When hexagonal K2CO3 (+3% strain along the [0001] axis, no transverse cell relaxation) is calculated with GGA-PBE, the mean distance to the nearest neighbour is 1.814 Å, the shortest distance from K to its first shell of neighbours is 2.742 Å and the longest distance from K to its first shell of neighbours is 2.917 Å.
When Ca2PdHgO4 in P4/mmm is calculated with GGA-PBEsol, the energy of formation is -1.46 eV/atom.
When InGaPAs in P-4m2 (-2.4% biaxial strain in the (110) plane) is calculated with GGA-PBE, the volume is 24.4 Å³/atom.
We ran GGA-PBEsol on HfV2O6 in C2 and found that its net moment is 0.22 μB/atom.
We ran GGA-PBE on ScMnCo in Amm2 (remark: doubtful) and found that its calculated band gap is 0.00 eV.
We ran LDA on ordered GeS0.125Se0.875 in Cm (+2.4% biaxial strain parallel to (001), zero out-of-plane strain) (remark: doubtful) and found that its hole mass (harmonic mean over directions) is 0.430 m_e.
When alpha-NiS is calculated with LDA (remark: doubtful), the mean Fermi velocity is 3.584 10⁵ m/s.
We ran GGA-PBEsol on a two-dimensional structure of MoSTe (-2% uniaxial strain along the shortest lattice vector) (remark: doubtful) and found that its mean electron mass is 0.63 m_e.